DFT results

With DFT (LDA), we obtain for Hf<sub>0.5</sub>Zr<sub>0.5</sub>O<sub>2</sub>:Ga,Sc (P21/c monoclinic), Ga on 6.25% and Sc on 6.25% of cation sites, compensating vacancies on 3.12% of O sites (fully relaxed Hf<sub>14</sub>Zr<sub>14</sub>Ga<sub>2</sub>Sc<sub>2</sub>O<sub>62</sub> supercell, one special quasi-random structure) an ε<sub>r</sub>^S (static, mean) of 18.3, a smallest principal value of ε<sub>r</sub>^S (static) of 15.6, an intermediate principal value of the clamped static dielectric tensor of 18.6 and an ε<sub>max</sub>^S (static, largest principal value) of 20.7.

With DFT (PBEsol), we obtain for polar orthorhombic (Pca21) Hf0.5Zr0.5O2 with B on 6.25% of the cation sites and compensating vacancies on 1.56% of the O sites (stress-free, one quasi-random Hf15Zr15B2O63 cell) an ε<sub>r</sub>^S (static, mean) of 24.0, an ε<sub>a</sub> at fixed strain (static, long axis) of 20.1, an ε<sub>22</sub>^S (static) of 25.2 and a polar-axis (c) static dielectric constant, strain-clamped of 26.7.

With r2SCAN+rVV10, we obtain for barium-doped HfO<sub>2</sub> in the polar Pca2_1 phase, Ba on 3.12% of cation sites with compensating V_O on 1.56% of O sites (film orientation (111), -1% biaxial strain, Hf<sub>31</sub>BaO<sub>63</sub> simulation cell, one quasi-random structure) (remark: not checked against measurements) an ε<sub>r</sub>^S (static, mean) of 20.6, an ε<sub>zz</sub>^S (static, z along the film normal) of 21.5, a direction-averaged optical permittivity of 4.72, an ε<sub>a</sub> at fixed strain (static, long axis) of 18.6, an ε<sub>22</sub>^S (static) of 21.4 and a polar-axis (c) static dielectric constant, strain-clamped of 21.8.

With DFT (r2SCAN), we obtain for tetragonal (P42/nmc) Hf0.5Zr0.5O2 with Fe on 18.8% of the cation sites and compensating vacancies on 4.69% of the O sites (stress-free, one quasi-random Hf13Zr13Fe6O61 cell) (remark: the same calculation in r2SCAN+rVV10 missed its lab check; the tetragonal cell is distorted, and is tetragonal only on average) an ε<sub>r</sub>^S (static, mean) of 29.6, a smallest principal value of ε<sub>r</sub>^S (static) of 22.4, an intermediate principal value of the clamped static dielectric tensor of 28.8 and an ε<sub>max</sub>^S (static, largest principal value) of 37.7.

With DFT (PBEsol), we obtain for magnesium-doped ZrO<sub>2</sub> in the polar Pca2_1 phase, Mg on 3.12% of cation sites with compensating V_O on 1.56% of O sites (film orientation (001), -2% biaxial strain, Zr<sub>31</sub>MgO<sub>63</sub> simulation cell, one quasi-random structure) (remark: not checked against measurements) an ε<sub>r</sub>^S (static, mean) of 24.8, an ε<sub>zz</sub>^S (static, z along the film normal) of 27.9, a direction-averaged optical permittivity of 5.44, an ε<sub>a</sub> at fixed strain (static, long axis) of 20.9, an ε<sub>22</sub>^S (static) of 25.5 and a polar-axis (c) static dielectric constant, strain-clamped of 27.9.

Calculations on tetragonal (P42/nmc) Hf0.5Zr0.5O2 with Sr on 3.12% of the cation sites and compensating vacancies on 1.56% of the O sites (clamped to the polar phase's (111) plane at +2% biaxial strain, in its own lowest orientation, one quasi-random Zr16Hf15SrO63 cell) with DFT (LDA) (remark: the same calculation in r2SCAN+rVV10 missed its lab check; the tetragonal cell is distorted, and is tetragonal only on average) yield an ε<sub>r</sub>^S (static, mean) of 38.7, a strain-clamped static relative permittivity normal to the film, c axis at about 55° to the normal of 28.8, a smallest principal value of ε<sub>r</sub>^S (static) of 22.2, an intermediate principal value of the clamped static dielectric tensor of 35.5 and an ε<sub>max</sub>^S (static, largest principal value) of 58.3.

Calculations on Ga-doped tetragonal (P42/nmc) Hf<sub>0.5</sub>Zr<sub>0.5</sub>O<sub>2</sub> with Ga on 6.25% of cation sites and compensating vacancies on 1.56% of O sites (epitaxial constraint: polar phase (111), biaxial strain 0%, orientation of lowest energy for this phase, 1 SQS, Hf<sub>15</sub>Zr<sub>15</sub>Ga<sub>2</sub>O<sub>63</sub>) with DFT (r2SCAN) (remark: the same calculation in r2SCAN+rVV10 missed its lab check; the tetragonal cell is distorted, and is tetragonal only on average; linear only in small fields) yield an ε<sub>r</sub>^S (static, mean) of 50.2, a strain-clamped static relative permittivity normal to the film, c axis at about 55° to the normal of 45.3, a smallest principal value of ε<sub>r</sub>^S (static) of 19.3, an intermediate principal value of the clamped static dielectric tensor of 58.7 and an ε<sub>max</sub>^S (static, largest principal value) of 72.4.

With r2SCAN+rVV10, we obtain for monoclinic (P21/c) HfO2 with Al on 12.5% of the cation sites and compensating vacancies on 3.12% of the O sites (clamped to the polar phase's (111) plane at -2% biaxial strain, in its own lowest orientation, one quasi-random Hf28Al4O62 cell) (remark: not checked against measurements) an ε<sub>r</sub>^S (static, mean) of 18.4, a clamped static ε<sub>⊥</sub>, with the long axis at approx. 55° and the twofold axis at approx. 55° to the film normal and the normal within its acute angle of 17.9, a direction-averaged optical permittivity of 4.37, a smallest principal value of ε<sub>r</sub>^S (static) of 13.9, an intermediate principal value of the clamped static dielectric tensor of 18.7 and an ε<sub>max</sub>^S (static, largest principal value) of 22.7.

Calculations on Dy-doped tetragonal (P42/nmc) Hf<sub>0.5</sub>Zr<sub>0.5</sub>O<sub>2</sub> with Dy on 18.8% of cation sites and compensating vacancies on 4.69% of O sites (fully relaxed Hf<sub>13</sub>Zr<sub>13</sub>Dy<sub>6</sub>O<sub>61</sub> supercell, one special quasi-random structure) with hybrid DFT (HSE06) (remark: the same calculation in r2SCAN+rVV10 missed its lab check; the tetragonal cell is distorted, and is tetragonal only on average; nearer to cubic than to tetragonal) yield an ε<sub>r</sub>^S (static, mean) of 28.9, a smallest principal value of ε<sub>r</sub>^S (static) of 25.7, an intermediate principal value of the clamped static dielectric tensor of 26.8 and an ε<sub>max</sub>^S (static, largest principal value) of 34.2.

With hybrid DFT (HSE06), we obtain for tetragonal (P42/nmc) Hf0.5Zr0.5O2 with In on 18.8% of the cation sites and compensating vacancies on 4.69% of the O sites (stress-free, one quasi-random Hf13Zr13In6O61 cell) (remark: the same calculation in r2SCAN+rVV10 missed its lab check; the tetragonal cell is distorted, and is tetragonal only on average; nearer to cubic than to tetragonal) an ε<sub>r</sub>^S (static, mean) of 31.1, a smallest principal value of ε<sub>r</sub>^S (static) of 23.2, an intermediate principal value of the clamped static dielectric tensor of 27.8 and an ε<sub>max</sub>^S (static, largest principal value) of 42.5.

Calculations on anatase TiO2 with 1 Ga for Ti and 1 Cl for O in 8 formula units (lowest arrangement found, stress-free, space group P1, the ideal anatase cell's axes a ≤ b, single domain at 0 K and fixed strain) with DFT (PBEsol) (remark: the same calculation in r2SCAN+rVV10 missed its lab check) yield a directionally averaged static relative permittivity ε<sub>r</sub> of 22.5, a static dielectric constant ε<sub>0</sub> in the a direction of 28.4, an ε<sub>b</sub>(0) of 17.9 and a c-axis static κ of 21.0.

With DFT (LDA), we obtain for perovskite SrHfO3 with 4 Ba for Sr in 8 formula units (one quasi-random cell, stress-free, space group Pmm2, pseudocubic axes a ≤ b ≤ c, single domain at 0 K and fixed strain) (remark: the same calculation in r2SCAN+rVV10 missed its lab check; a very soft mode makes the permittivity uncertain along one axis) a directionally averaged static relative permittivity ε<sub>r</sub> of 38.5, a static dielectric constant ε<sub>0</sub> in the a direction of 43.9, an ε<sub>b</sub>(0) of 37.9 and a c-axis static κ of 33.9.

Calculations on tetragonal (P42/nmc) Hf0.5Zr0.5O2 with La on 12.5% of the cation sites and compensating vacancies on 3.12% of the O sites (clamped to the polar phase's (111) plane at +2% biaxial strain, in its own lowest orientation, one quasi-random Hf14Zr14La4O62 cell) with DFT (PBEsol) (remark: the same calculation in r2SCAN+rVV10 missed its lab check; the tetragonal cell is distorted, and is tetragonal only on average) yield an ε<sub>r</sub>^S (static, mean) of 36.3, a strain-clamped static relative permittivity normal to the film, c axis at about 55° to the normal of 29.5, a smallest principal value of ε<sub>r</sub>^S (static) of 28.3, an intermediate principal value of the clamped static dielectric tensor of 35.3 and an ε<sub>max</sub>^S (static, largest principal value) of 45.4.

With hybrid DFT (HSE06), we obtain for Cd-doped tetragonal (P42/nmc) HfO<sub>2</sub> with Cd on 3.12% of cation sites and compensating vacancies on 1.56% of O sites (fully relaxed Hf<sub>31</sub>CdO<sub>63</sub> supercell, one special quasi-random structure) (remark: the same calculation in r2SCAN+rVV10 missed its lab check; the tetragonal cell is distorted, and is tetragonal only on average; the cell is held, and may deform if free; linear only in small fields; functionals disagree widely) an ε<sub>r</sub>^S (static, mean) of 31.7, a smallest principal value of ε<sub>r</sub>^S (static) of 18.7, an intermediate principal value of the clamped static dielectric tensor of 32.7 and an ε<sub>max</sub>^S (static, largest principal value) of 43.7.

With DFT (r2SCAN), we obtain for Ge-doped polar orthorhombic (Pca2_1) Hf<sub>0.5</sub>Zr<sub>0.5</sub>O<sub>2</sub> with Ge on 6.25% of the cation sites and uncompensated vacancies on 1.56% of the O sites (fully relaxed Hf<sub>15</sub>Zr<sub>15</sub>Ge<sub>2</sub>O<sub>63</sub> supercell, one special quasi-random structure) (remark: not checked against measurements) an ε<sub>r</sub>^S (static, mean) of 24.4, a direction-averaged optical permittivity of 4.88, an ε<sub>a</sub> at fixed strain (static, long axis) of 21.3, an ε<sub>22</sub>^S (static) of 25.8 and a polar-axis (c) static dielectric constant, strain-clamped of 25.9.

Calculations on Al-doped tetragonal (P42/nmc) ZrO<sub>2</sub> with Al on 18.8% of cation sites and compensating vacancies on 4.69% of O sites (fully relaxed Zr<sub>26</sub>Al<sub>6</sub>O<sub>61</sub> supercell, one special quasi-random structure) with r2SCAN+rVV10 (remark: this method missed its lab check; the tetragonal cell is distorted, and is tetragonal only on average) yield an ε<sub>r</sub>^S (static, mean) of 24.9, a smallest principal value of ε<sub>r</sub>^S (static) of 20.2, an intermediate principal value of the clamped static dielectric tensor of 26.5 and an ε<sub>max</sub>^S (static, largest principal value) of 28.1.

Calculations on the anatase polymorph of TiO<sub>2</sub> ((100) film at -1% biaxial strain, space group Imma, the ideal anatase cell's axes, single domain at 0 K and fixed strain) with DFT (PBEsol) (remark: the same calculation in r2SCAN+rVV10 missed its lab check) yield a directionally averaged static relative permittivity ε<sub>r</sub> of 50.9, a total (electronic + ionic) out-of-plane dielectric constant of 72.3, a static dielectric constant ε<sub>0</sub> in the a direction of 72.3, an ε<sub>b</sub>(0) of 52.1 and a c-axis static κ of 28.1.

With r2SCAN+rVV10, we obtain for the tetragonal P42/nmc phase of Hf<sub>0.5</sub>Zr<sub>0.5</sub>O<sub>2</sub> with Y (12.5% of cation sites) and Ge (6.25% of cation sites), charge-balanced by vacancies on 3.12% of the O sublattice (fully relaxed Hf<sub>13</sub>Zr<sub>13</sub>Y<sub>4</sub>Ge<sub>2</sub>O<sub>62</sub> supercell, one special quasi-random structure) (remark: this method missed its lab check; the tetragonal cell is distorted, and is tetragonal only on average) an ε<sub>r</sub>^S (static, mean) of 33.5, a smallest principal value of ε<sub>r</sub>^S (static) of 30.0, an intermediate principal value of the clamped static dielectric tensor of 33.1 and an ε<sub>max</sub>^S (static, largest principal value) of 37.4.

With hybrid DFT (HSE06), we obtain for m-phase Hf<sub>0.5</sub>Zr<sub>0.5</sub>O<sub>2</sub> (P21/c) with a germanium content of 3.12% of all cations (fully relaxed Zr<sub>16</sub>Hf<sub>15</sub>GeO<sub>64</sub> supercell, one special quasi-random structure) an ε<sub>r</sub>^S (static, mean) of 18.3, a smallest principal value of ε<sub>r</sub>^S (static) of 15.6, an intermediate principal value of the clamped static dielectric tensor of 18.7 and an ε<sub>max</sub>^S (static, largest principal value) of 20.6.

Calculations on orthorhombic Pca2_1 ZrO<sub>2</sub> with La and Y on 6.25% and 6.25% of the cation sites and compensating V_O on 3.12% of the O sites (fully relaxed Zr<sub>28</sub>La<sub>2</sub>Y<sub>2</sub>O<sub>62</sub> supercell, one special quasi-random structure) with r2SCAN+rVV10 (remark: the polar phase is strongly distorted; linear only in small fields) yield an ε<sub>r</sub>^S (static, mean) of 31.0, an ε<sub>a</sub> at fixed strain (static, long axis) of 22.6, an ε<sub>22</sub>^S (static) of 27.9 and a polar-axis (c) static dielectric constant, strain-clamped of 42.6.

Calculations on P42/nmc tetragonal HfO<sub>2</sub> containing 3.12% calcium and 6.25% niobium on the metal sites (fully relaxed Hf<sub>29</sub>Nb<sub>2</sub>CaO<sub>64</sub> supercell, one special quasi-random structure) with DFT (LDA) (remark: the same calculation in r2SCAN+rVV10 missed its lab check; the tetragonal cell is distorted, and is tetragonal only on average) yield an ε<sub>r</sub>^S (static, mean) of 29.2, a smallest principal value of ε<sub>r</sub>^S (static) of 23.7, an intermediate principal value of the clamped static dielectric tensor of 31.2 and an ε<sub>max</sub>^S (static, largest principal value) of 32.8.

Calculations on t-phase ZrO<sub>2</sub> (space group P42/nmc) (on a (111) polar-phase template at +2% epitaxial strain, each phase in its own minimum-energy orientation) with r2SCAN+rVV10 (remark: this method missed its lab check; functionals disagree widely) yield an ε<sub>r</sub>^S (static, mean) of 77.5, a strain-clamped static relative permittivity normal to the film, c axis at about 55° to the normal of 32.8, a smallest principal value of ε<sub>r</sub>^S (static) of 17.5, an intermediate principal value of the clamped static dielectric tensor of 43.2 and an ε<sub>max</sub>^S (static, largest principal value) of 171.6.

Calculations on perovskite SrTiO<sub>3</sub>:Zr (1 Zr_Ti per 4 f.u.) (epitaxial (001) film, +2% misfit strain, single-domain P1 phase, pseudocubic frame with a ≤ b, at 0 K and constant strain) with DFT (PBEsol) (remark: the same calculation in r2SCAN+rVV10 missed its lab check; for one orientation of the dopants; the cell is polar, so this may be a frozen ferroelectric's response; omits the quantum motion that keeps real SrTiO3 non-polar) yield a directionally averaged static relative permittivity ε<sub>r</sub> of 62.1, a total (electronic + ionic) out-of-plane dielectric constant of 67.7, a static dielectric constant ε<sub>0</sub> in the a direction of 57.1, an ε<sub>b</sub>(0) of 61.6 and a c-axis static κ of 67.7.

Calculations on polar orthorhombic (Pca21) Hf0.5Zr0.5O2 with Sn on 6.25% of the cation sites (stress-free, one quasi-random Hf15Zr15Sn2O64 cell) with DFT (LDA) yield an ε<sub>r</sub>^S (static, mean) of 22.5, an ε<sub>a</sub> at fixed strain (static, long axis) of 19.8, an ε<sub>22</sub>^S (static) of 24.5 and a polar-axis (c) static dielectric constant, strain-clamped of 23.3.

Calculations on the RP-type layered perovskite Sr<sub>4</sub>Ti<sub>3</sub>O<sub>10</sub> ((001) film at 0% biaxial strain, space group Cmce, the ideal Ruddlesden-Popper cell's axes a ≤ b, single domain at 0 K and fixed strain) with DFT (PBEsol) (remark: the same calculation in r2SCAN+rVV10 missed its lab check) yield a directionally averaged static relative permittivity ε<sub>r</sub> of 497, a total (electronic + ionic) out-of-plane dielectric constant of 39.9, a static dielectric constant ε<sub>0</sub> in the a direction of 730, an ε<sub>b</sub>(0) of 730 and a c-axis static κ of 39.9.

Calculations on the P21/c monoclinic phase of ZrO<sub>2</sub> with Y dopants at 12.5% of cation sites and charge-neutralizing O vacancies at 3.12% of sites (epitaxial constraint: polar phase (111), biaxial strain +2%, orientation of lowest energy for this phase, 1 SQS, Zr<sub>28</sub>Y<sub>4</sub>O<sub>62</sub>) with DFT (LDA) (remark: not checked against measurements) yield an ε<sub>r</sub>^S (static, mean) of 20.1, an out-of-plane static permittivity at fixed strain, long axis about 55° and twofold axis about 55° from the film normal, with the normal inside the obtuse monoclinic angle of 20.3, a direction-averaged optical permittivity of 5.25, a smallest principal value of ε<sub>r</sub>^S (static) of 17.8, an intermediate principal value of the clamped static dielectric tensor of 20.6 and an ε<sub>max</sub>^S (static, largest principal value) of 21.9.

With hybrid DFT (HSE06), we obtain for Y-doped tetragonal (P42/nmc) Hf<sub>0.5</sub>Zr<sub>0.5</sub>O<sub>2</sub> with Y on 18.8% of cation sites and compensating vacancies on 4.69% of O sites (fully relaxed Hf<sub>13</sub>Zr<sub>13</sub>Y<sub>6</sub>O<sub>61</sub> supercell, one special quasi-random structure) (remark: the same calculation in r2SCAN+rVV10 missed its lab check; the tetragonal cell is distorted, and is tetragonal only on average; nearer to cubic than to tetragonal) an ε<sub>r</sub>^S (static, mean) of 29.0, a smallest principal value of ε<sub>r</sub>^S (static) of 25.4, an intermediate principal value of the clamped static dielectric tensor of 26.1 and an ε<sub>max</sub>^S (static, largest principal value) of 35.4.

With DFT (r2SCAN), we obtain for the P21/c monoclinic phase of ZrO<sub>2</sub> with Sr dopants at 6.25% of cation sites and charge-neutralizing O vacancies at 3.12% of sites (epitaxial constraint: polar phase (001), biaxial strain +2%, orientation of lowest energy for this phase, 1 SQS, Zr<sub>30</sub>Sr<sub>2</sub>O<sub>62</sub>) (remark: not checked against measurements) an ε<sub>r</sub>^S (static, mean) of 21.0, a low-frequency clamped dielectric constant normal to the film, long and twofold axes in-plane of 23.7, a direction-averaged optical permittivity of 4.71, a smallest principal value of ε<sub>r</sub>^S (static) of 18.2, an intermediate principal value of the clamped static dielectric tensor of 21.1 and an ε<sub>max</sub>^S (static, largest principal value) of 23.7.

Calculations on tetragonal HfO<sub>2</sub>:Zr (P42/nmc, Zr at 75% of cations) (fully relaxed Zr<sub>24</sub>Hf<sub>8</sub>O<sub>64</sub> supercell, one special quasi-random structure) with DFT (LDA) (remark: the same calculation in r2SCAN+rVV10 missed its lab check) yield an ε<sub>r</sub>^S (static, mean) of 42.8, a smallest principal value of ε<sub>r</sub>^S (static) of 19.7, an intermediate principal value of the clamped static dielectric tensor of 53.8 and an ε<sub>max</sub>^S (static, largest principal value) of 54.8.

Calculations on the P21/c monoclinic phase of HfO<sub>2</sub> with Dy dopants at 6.25% of cation sites and charge-neutralizing O vacancies at 1.56% of sites (fully relaxed Hf<sub>30</sub>Dy<sub>2</sub>O<sub>63</sub> supercell, one special quasi-random structure) with DFT (r2SCAN) yield an ε<sub>r</sub>^S (static, mean) of 17.4, a smallest principal value of ε<sub>r</sub>^S (static) of 14.8, an intermediate principal value of the clamped static dielectric tensor of 17.9 and an ε<sub>max</sub>^S (static, largest principal value) of 19.6.

Calculations on PbTiO<sub>3</sub> in its perovskite form ((001) epilayer, biaxial strain -2%, SG P4mm, pseudocubic a ≤ b, single domain, T = 0 K, const. strain) with DFT (LDA) (remark: the same calculation in r2SCAN+rVV10 missed its lab check; the cell is polar, so this may be a frozen ferroelectric's response) yield a directionally averaged static relative permittivity ε<sub>r</sub> of 99.8, a total (electronic + ionic) out-of-plane dielectric constant of 30.1, a static dielectric constant ε<sub>0</sub> in the a direction of 135, an ε<sub>b</sub>(0) of 135 and a c-axis static κ of 30.1.

With r2SCAN+rVV10 with PBEsol's Born charges and ε∞, we obtain for TiO<sub>2</sub>:Hf (rutile, 1 Hf_Ti in 8 f.u.) (single-domain (110)-oriented film, pseudomorphic on SnO<sub>2</sub>, Cm symmetry, axes of the ideal rutile cell with a ≤ b, at 0 K and constant strain) (remark: this method missed its lab check; functionals give different space groups; for one orientation of the dopants; the cell is polar, so this may be a frozen ferroelectric's response; undoped rutile TiO2 comes out much too soft) a directionally averaged static relative permittivity ε<sub>r</sub> of 107, a total (electronic + ionic) out-of-plane dielectric constant of 108, a static dielectric constant ε<sub>0</sub> in the a direction of 81.4, an ε<sub>b</sub>(0) of 81.4 and a c-axis static κ of 158.